With DFT-r2SCAN, we obtain for the Sn_Ge defect in Pt7AlGe2 (I4/mmm) (1 in 6) an energy of substitution of 0.22 eV.
With MS1, we obtain for the Ge_In defect (next to 4 Sb) in InAlPSb (R3m) (1 in 8) (remark: doubtful: it includes the strain energy of another functional's geometry) an energy of substitution of 0.61 eV.
Calculations on Pt substituting for Ag in Y4AgIn (P4/mmm) (1 in 4) with MS-PBEl (remark: doubtful: it includes the strain energy of another functional's geometry) yield an energy of substitution of -1.65 eV.
With DFT-HSE06, we obtain for the Se_Te defect (site 1 of 2) in Zn4STe3 (Amm2) (1 in 12) (remark: doubtful: it includes the strain energy of another functional's geometry) an energy of substitution of -0.50 eV.
Calculations on the Te_S defect in Fr2MgS2 (Ibam) (1 in 12) with DFT-PBEsol yield an energy of substitution of 0.80 eV.
Calculations on the P_S defect (site 3 of 5) in Zr2Sn3S5Se5 (P3m1) (1 in 15) with r²SCAN+D3(BJ) yield an energy of substitution of 2.90 eV.
With DFT-r2SCAN, we obtain for Ti substituting for Mo in A15 Mo3Pt (Pm-3n) (1 in 24) (remark: doubtful) an energy of substitution of -1.21 eV.
Calculations on Te substituting for As (site 6 of 6) in Ga4PAs3 (Cm) (1 in 12) with PET-MAD-S 1.6+D3(BJ) (machine-learned potential) yield an energy of substitution of 0.43 eV.
With optPBE-vdW, we obtain for the As_S defect in a sheet of TaS2 (1 in 24) (remark: doubtful: it includes the strain energy of another functional's geometry) an energy of substitution of 1.78 eV.
With SevenNet-l3i5 (machine-learned potential), we obtain for the Sb_Cd defect (site 2 of 2) in Mg3Cd3Zn2Se8 (P-4) (1 in 6) an energy of substitution of 1.71 eV.
With vdW-DF-cx, we obtain for the S_C defect in Ta2CN (P-6m2) (1 in 8) (remark: doubtful: it includes the strain energy of another functional's geometry) an energy of substitution of -1.19 eV.
With r²SCAN+SOC, we obtain for Ba substituting for Ca in CaTl2O4 (Cmcm) (1 in 6) (remark: doubtful: it includes the strain energy of another functional's geometry) an energy of substitution of 0.89 eV.